Simulation summary

1. Fe11Si5 (space group Pm-3m), Cu substituting for Fe (next to 3 Fe and 5 Si), 1 in 22: r2SCAN meta-GGA energy of substitution 0.41 eV
2. intermetallic YScPt2 (space group P21/m, #11), Co_Pt center (10-fold site), on 1 of 16 sublattice sites: DFT (PBEsol) energy of substitution 2.12 eV